formula, space group, system, theory, remark, result
Lu₃ZrRu₄, "C2/m, monoclinic", -, DFT-PBEsol, -, ΔE_f -0.45 eV/atom
Sn₂BiNbO₆, "R3, rhombohedral", -, HSE06+BSE, -, binding energy of the lowest Q = 0 exciton 0.359 eV; photon energy of the first optically allowed exciton resonance 2.765 eV; n at 589 nm including e–h interaction 2.775
BaAu₂, "P6/mmm, hexagonal", -, vdW-DF, -, elastic tensor component C13 28.66 GPa; elastic tensor component C33 50.93 GPa; elastic tensor component C44 18.91 GPa; polycrystalline Poisson's ratio ν (Hill average) 0.336; longitudinal sound speed in the polycrystalline material 2.647 km s⁻¹; shear sound speed (polycrystalline) 1.316 km s⁻¹
CrMn₂I₆, "C2/m, monoclinic", -, HSE03, -, calculated band gap 1.69 eV
stannite Cu2ZnGeS4, I-42m, +1.5% shear strain between [001] and [100], PET-MAD-S 1.6 (machine-learned potential), -, energy relative to the unstrained structure 0.461 meV per atom; shear component of the stress tensor 0.619 GPa
LiZnCdGaSe₄, "I4̄, tetragonal", -, B1WC, -, calculated minimum direct energy gap 2.400 eV
Ta₃Co₅, "Cmmm, orthorhombic", -, EAM (force field), doubtful: it relaxed to a cell whose proportions differ from the given one's by over 8%, bulk modulus 208 GPa
La2Hf2O5Se2, I4/mmm, -1.5% biaxial strain in the (001) plane, DFT-HSE06, -, calculated minimum direct energy gap 2.664 eV
AlB2-type NbB₂, -, "+3.6% (101̄0) biaxial strain, out-of-plane dimension fixed", rSCAN, -, density of states within about 0.2 eV of the Fermi energy 0.383 states/eV per atom; avg. Fermi velocity v_F 7.648 10⁵ m/s
Sc₃YGaN₅, "Imm2, orthorhombic", -, rSCAN, -, reciprocal of the direction-averaged inverse hole effective mass 0.443 m_e
TaMoCo₆, "P6̄m2, hexagonal", -, DFT-r2SCAN, -, mean atomic volume 11.4 A^3/atom
Cd4Hg3Se3Te4, R3m, -, DFT-HSE06, -, calculated minimum direct energy gap 0.385 eV
La₅Si₂O₁₂, "C2/m, monoclinic", -, DFT-r2SCAN, -, mean atomic volume 14.3 A^3/atom
CaAgAsS₄, "I4̄, tetragonal", "I4̄-ordered, unlike-pair fraction 78%", DFT-r2SCAN, -, ΔE_f -0.73 eV/atom
AuAlO₂, "Pna2₁, orthorhombic", constrained to the AgAlO₂ lattice, TM, -, effective mass of electrons 0.75 m_e
NbRuMo₆, "P4/mmm, tetragonal", -, rSCAN, -, density of states within about 0.2 eV of the Fermi energy 0.847 states/eV per atom